Simulation summary

crystal & symmetry & theory & result \\
\hline
InCuTeS(012) surface & I2$_{1}$2$_{1}$2$_{1}$, #24 & r2SCAN & γ$_{surf}$ 0.38 J m⁻² \\
Bi$_{2}$Ca$_{3}$Te$_{6}$ & R$\bar{3}$m, #166 & phonons at Γ and the response to a field (r2SCAN+rVV10) & total (electronic + ionic) dielectric constant passed to AMSET 28.0; effective POP energy 17 meV \\
Zn$_{5}$Ir$_{3}$ & Cmmm, #65 & r2SCAN & net spin moment 0.00 μ_B/atom \\
Bi$_{4}$ZnLa$_{2}$(113) surface & P$\bar{4}$m2, #115 & r2SCAN & γ$_{surf}$ 0.67 J m⁻² \\